DFT results

r2SCAN shifted to the HSE06 gap predicts that TlCuGaF6 (C2) has a direct optical absorption onset E_onset at 1 μm⁻¹ of 4.15 eV, a calculated absorption onset energy minus bandgap of 0.03 eV, a direct optical absorption onset E_onset at 10 μm⁻¹ of 6.94 eV, an optical absorption coefficient for vertical transitions at a wavelength of 589 nm of 0.00 per μm and a η_max of an ideal 0.5 μm thick solar cell (direct transitions only) of 0.0 %.
r2SCAN+rVV10 predicts that orthorhombic Ba2AlSnSe5 (Cmc21, no. 36) has a D(EF) with spin-orbit interaction of 0.44 per eV per atom.
r2SCAN meta-GGA predicts that orthorhombic Rh2Sb (Pnma, no. 62) has a real part of the relative permittivity at 633 nm of 0.74 and a dielectric loss factor ε″ at 633 nm wavelength of 22.
r2SCAN+U gives KVP2O7 (P21/c) an elastic stiffness constant C46 of 1.0 GPa.
r2SCAN meta-GGA predicts that orthorhombic MnSn2 (Fddd, no. 70) has a Mn-projected spin moment magnitude from a calculation with spin-orbit coupling of 3.47 μ_B.
r2SCAN+rVV10 predicts that monoclinic C6H4Ag2AsNO6 (P21, no. 4) has a CB effective mass mn* within the layers of 5.0 mₑ, an electron density-of-states effective mass of 7.5 mₑ, a 300 K effective density of conduction-band states NC of 5.1e+20 per cm³, an energy separation to the next conduction band of 0.00 eV, a hole effective mass mh* of 1.7 mₑ and an intralayer hole effective mass of 1.1 mₑ.
r2SCAN+rVV10 predicts that triclinic C12H12BN8Tl (P-1, no. 2) has a band gap pressure coefficient of -208 meV/GPa, a calculated band gap volume deformation potential of 2.79 eV, a calculated logarithmic volume derivative of the minimum direct bandgap of 2.46 eV and a B of 13.4 GPa.
r2SCAN meta-GGA gives tetragonal ordered NbW0.2Mo0.8 (P4/mmm, no. 123) an unscreened free-carrier plasma energy ħω_p of 7.96 eV, a smallest principal value of unscreened ħω_p of 7.59 eV, a lowest bulk plasmon energy of 11.43 eV, a −Re(ε)/Im(ε) at a wavelength of 633 nm of 0.20, a solar absorptance αs (opaque) of 32 % and a luminous transmittance of a 10 nm thick film of 21 %.
r2SCAN meta-GGA gives hexagonal ZrTiCSe (P63mc, no. 186) a C_abs/V of a small sphere in water (400–700 nm) of 18 μm²/μm³ and a C_abs/V of a small sphere in water (700–1350 nm) of 6.2 μm²/μm³.
r2SCAN+rVV10 predicts that monoclinic Co2PtSe6 (C2/m, no. 12) has a Co 3d PDOS at EF (states/eV/Co atom) of 0.66, a Pt 5d PDOS at EF (states/eV/Pt atom) of 0.14 and a Se 4p PDOS at EF (states/eV/Se atom) of 0.48.
r2SCAN meta-GGA predicts that tetragonal La2Cu3AlGe4 (P-4m2, no. 115) has a ħω_p of 2.99 eV, an RMS Fermi velocity of 6.14 ×10⁵ m/s, a resistivity–mean free path product (ρλ) of 40.3 ×10⁻¹⁶ Ω m², a lowest Drude plasma frequency of 1.46 eV, a highest plasma frequency ωp in any direction of 3.51 eV and a resistivity–mean free path product along the best axis of 30.9 ×10⁻¹⁶ Ω m².
HSE06 hybrid DFT gives Hg2V3Cl8 (C2/m) a calculated energy band gap of 0.00 eV.
HSE06 hybrid DFT gives NpIBrF (R3m) a calculated energy band gap of 3.24 eV.
r2SCAN+U predicts that triclinic Li9V5Si2O16 (P-1, no. 2) has an enthalpy of formation of -2.56 eV per atom.
r2SCAN meta-GGA gives Mg6Co2In (Immm) an enthalpy of formation of 0.05 eV per atom.
r2SCAN meta-GGA gives monoclinic Bi4Ti3O12 (Cc, no. 9) an O 2p PDOS per atom integrated over occupied states of 4.9 and a mean energy of the filled oxygen 2p states measured from the valence band edge of -2.58 eV.
r2SCAN meta-GGA gives YbBiO4 (P2/c) a mean Bader basin volume V_Bader of Yb of 11.8 Å3, a mean Bader basin volume V_Bader of Bi of 13.1 Å3 and a mean Bader basin volume V_Bader of O of 12.8 Å3.
r2SCAN meta-GGA predicts that tetragonal Ca2YPt (P4mm, no. 99) has a reflectance at 450 nm of 46 %, a reflectance at 550 nm of 63 %, a reflectance at 633 nm of 69 % and a reflectance at 650 nm of 69 %.
r2SCAN meta-GGA gives tetragonal ScMnIn5 (P4/mmm, no. 123) a Vzz at the Sc nucleus of -1.22 ×10²¹ V/m², an asymmetry parameter of the electric field gradient at Sc of 0.00, a size of the Sc NMR quadrupolar coupling CQ of 6.47 MHz, a highest nuclear quadrupole resonance frequency of scandium of 1.39 MHz, a Vzz at the Mn nucleus of 0.54 ×10²¹ V/m² and an asymmetry parameter of the electric field gradient at Mn of 0.00.
r2SCAN+U gives monoclinic BaCaVF7 (P21/c, no. 14) an electron density-of-states effective mass of 20 mₑ, a 300 K effective density of conduction-band states NC of 2.2e+21 per cm³, an energy of the next same-spin conduction band above the lowest conduction band of 0.00 eV, an energy of the opposite-spin conduction band minimum above the CBM of 1.24 eV, a density of states effective mass of holes of 20 mₑ and a VB effective density of states at 300 K of 2.3e+21 per cm³.
r2SCAN meta-GGA predicts that tetragonal MgRuP (P4/nmm, no. 129) has a Ru 4d PDOS per atom integrated over occupied states of 7.5, a barycentre of the filled part of the Ru 4d band referenced to the Fermi energy of -3.29 eV, a P 3p PDOS per atom integrated over occupied states of 3.9 and a barycentre of the filled part of the P 3p band referenced to the Fermi energy of -5.19 eV.
r2SCAN+SOC gives rhombohedral LiY4BiS8 (R3m, no. 160) a spin-splitting energy ΔE (VB) of 0.00 meV and a conduction band spin-splitting energy of 0.00 meV.
r2SCAN meta-GGA gives trigonal Y2MgZn6 (P-3m1, no. 164) a Vzz at the Zn nucleus of 2.77 ×10²¹ V/m², an asymmetry parameter of the electric field gradient at Zn of 0.72, a size of the Zn NMR quadrupolar coupling CQ of 8.18 MHz and a highest nuclear quadrupole resonance frequency of zinc of 2.27 MHz.
r2SCAN+U gives Co2P2O7 (P-1) an average Bader charge of Co of 1.50 e, an average Bader charge of P of 3.90 e and an average Bader charge of O of -1.54 e.
r2SCAN+rVV10 predicts that rhombohedral NaLaS2 (R-3m, no. 166) has a Vzz at the Na nucleus of 0.07 ×10²¹ V/m², an asymmetry parameter of the electric field gradient at Na of 0.00, a size of the Na NMR quadrupolar coupling CQ of 0.175 MHz, a highest nuclear quadrupole resonance frequency of sodium of 0.088 MHz, a Vzz at the La nucleus of 4.79 ×10²¹ V/m² and an asymmetry parameter of the electric field gradient at La of 0.00.
r2SCAN+U gives trigonal ZnInMoF6 (P312, no. 149) an average Bader charge of Zn of 1.51 e, an average Bader charge of In of 0.99 e, an average Bader charge of Mo of 2.16 e and an average Bader charge of F of -0.78 e.
r2SCAN meta-GGA predicts that orthorhombic YMgCu (Pnma, no. 62) has an average volume per atom of 21.1 Å^3/atom.
r2SCAN+rVV10 gives rhombohedral Sc2SbTe (R3m, no. 160) a B0 of 69 GPa.
r2SCAN meta-GGA predicts that Zr5Pd (P4/mmm) has a shear modulus of 36.5 GPa, an E-modulus of 97.9 GPa, a lateral contraction ratio ν of 0.34, a ρ_calc of 7.19 g/cc, a B of 103 GPa and an A^U of 2.3.
r2SCAN meta-GGA predicts that hexagonal ZrMn6AlSn5 (P-6m2, no. 187) has a B0 of 72 GPa.
r2SCAN+rVV10 shifted to the HSE06 gap gives artroeite (PbAl(OH)2F3) a refractive index at 589 nm in a direction 5° from the a axis of 1.71, an index of refraction at 589 nm for light polarized 6° from the c-axis of 1.72 and a refractive index at 589 nm nearly normal to the ac plane of 1.73.
r2SCAN+U gives Na2Ni2PtO6 (C2/m) a magnetic moment of 0.00 Bohr magnetons per atom.